Calculated properties

the aqueous cleavage of the Si-O bond of SiH-O at a corner of the cage Si4O6, whose other corners bear H (a cluster model of hydrogen silsesquioxane) by water (helped by H3PO4), 3 further explicit waters, etchant at 1 mol/L, associative path
functional: r2SCAN-D4/SMD//B3LYP-D4
remark: this method missed its lab check
relative free energy at 25 °C of the adduct formed as the second intermediate, with the sum of the isolated reactants set to zero: 32.5 kJ/mol

aqueous Ga-As scission with H₃PO₄ as the etching species (Ga(OH)₂(H₂O)-AsH₂ cluster for GaAs), 3 extra explicit H2O, [etchant] = 1 M, incoming ligand coordinates to the metal first
functional: PBE0-D3(BJ)/SMD//B3LYP-D4
remark: this method missed its lab check; includes the metal's uptake of water; the metal may hold too few waters
ΔG of the second intermediate vs. separated reactants (bond intact, new ligand other than H2O on the metal, 25 °C): 1.3 kJ/mol